{"formula": "intermetallic Rb2KCu3Bi2", "sg": "R-3m", "xc": "PBEsol+D3(BJ)", "hole eff. mass (directional harmonic avg.) [m_0]": 0.645}
{"formula": "potassium thorium sulfide (K4ThS4)", "sg": "C2/m", "xc": "PBEsol", "Debye temperature derived from elastic moduli [K]": 203.2}
{"formula": "BaGe3Te4", "sg": "Pm", "case": "+0.75% biaxial strain in the (100) plane", "xc": "LDA", "effective mass of electrons [m_0]": 0.30}
{"formula": "Pb3CdSSe3", "sg": "P4mm", "case": "-0.5% biaxial strain in the (001) plane", "xc": "vdW-DF2", "E(ε) − E(0) [meV/atom]": 0.573, "mean in-plane stress (negative in compression) [GPa]": -0.535}
{"formula": "barium palladium telluride (Ba2PdTe)", "sg": "R-3m", "xc": "r2SCAN", "formation enthalpy [eV per atom]": -1.24}
{"formula": "scandium germanide (Sc5Ge3)", "sg": "P6_3/mcm", "xc": "r2SCAN+rVV10", "near-Fermi-level density of states (DOS, window half-width ≈ 0.4 eV) [states/eV per atom]": 0.570}
{"formula": "tungsten aluminum nitride (W3AlN4)", "sg": "Fmm2", "xc": "SevenNet-l3i5 (machine-learned potential)", "atomic volume [Å3/atom]": 10.1}
{"formula": "intermetallic ZrCu4Cd", "sg": "F-43m", "case": "with the lattice vectors of ZrCu4Zn", "xc": "PET-OMat-S (machine-learned potential)", "isotropic shear modulus μ (Hill approximation) [GPa]": 67.12, "polycrystalline Young's modulus (Hill) [GPa]": 176.0, "C11 [GPa]": 222.0, "C12 [GPa]": 122.0, "C44 [GPa]": 81.74, "Poisson's ratio νH in the Hill approximation": 0.311}
{"formula": "barium zinc oxide (BaZnO2)", "sg": "P3_121", "case": "uniaxial [0001] strain of -1%", "xc": "WC", "hole eff. mass (directional harmonic avg.) [m_0]": 2.876}
{"formula": "magnesium silver fluoride (MgAg2F8)", "sg": "I422", "xc": "r2SCAN", "calculated minimum direct energy gap [eV]": 1.423}
{"formula": "iron cobalt indium nitride (FeCo2InN)", "sg": "P4/mmm", "xc": "r2SCAN", "magnetic moment [μ_B/atom]": 0.87}
{"formula": "barium calcium hafnium selenide (Ba3CaHf2Se8)", "sg": "P-3m1", "xc": "PBEsol", "effective mass of electrons [m_0]": 0.38}
{"formula": "zirconium selenide (ZrSe3)", "sg": "P2_1/m", "case": "uniaxial [001] strain of +1.6%", "xc": "HSE06+D3", "calculated minimum direct energy gap [eV]": 1.346, "E(ε) − E(0) [meV/atom]": 0.378, "uniaxial stress σ (positive in tension) [GPa]": 0.329}
{"formula": "europium selenide (EuSe2)", "sg": "I4/mmm", "xc": "r2SCAN", "remark": "doubtful", "near-Fermi-level density of states (DOS, window half-width ≈ 0.2 eV) [states/eV per atom]": 1.301}
{"formula": "ZrPd6Ga", "sg": "Amm2", "case": "+1.5% biaxial strain in the (001) plane", "xc": "r2SCAN", "maximum first-shell bond length around palladium [Å]": 2.863, "strain perpendicular to the (001) plane [%]": -1.292}
{"formula": "nickel silver selenide (Ni4AgSe8)", "sg": "F-43m", "xc": "r2SCAN+rVV10", "atomic volume [Å3/atom]": 19.9}
{"formula": "C32H26P2O4", "sg": "P-1", "xc": "r2SCAN+D3(BJ)", "remark": "doubtful", "hole eff. mass (directional harmonic avg.) [m_0]": 7.312}
{"formula": "NiNb2S4Se2", "sg": "C2/m", "case": "under +1.2% shear between [001] and [010]", "xc": "r2SCAN+D3(BJ)", "average distance from each atom to its closest neighbor [Å]": 2.341, "shortest S–neighbor distance in the first coordination shell [Å]": 2.173, "maximum first-shell bond length around sulfur [Å]": 2.599}
{"formula": "BaMg2Au2", "sg": "I4/mmm", "xc": "PBEsol", "unit-cell edge length a [Å]": 4.430, "unit cell dimension c [Å]": 12.46, "density ρ [g/cm^3]": 7.877, "average distance from each atom to its closest neighbor [Å]": 2.905}
{"formula": "B5NPSb3", "sg": "Cm", "xc": "SevenNet-l3i5 (machine-learned potential)", "formation enthalpy [eV per atom]": 0.37}
{"formula": "chalcopyrite ZnSnN2", "xc": "optB88-vdW", "atomic volume [Å3/atom]": 13.9}
{"formula": "magnesium cadmium zinc telluride (Mg3Cd2ZnTe6)", "sg": "P3m1", "xc": "M06-SX", "calculated minimum direct energy gap [eV]": 2.102}
{"formula": "C10H8N2", "sg": "P2_1/c", "case": "at a pressure of 1.5 GPa", "xc": "PBEsol+D3(BJ)", "remark": "doubtful", "hole eff. mass (directional harmonic avg.) [m_0]": 3.416}
{"formula": "Mn2V3GaS8", "sg": "R-3m", "xc": "HISS", "remark": "not the ground state", "largest atomic spin magnetic moment [μB]": 4.508}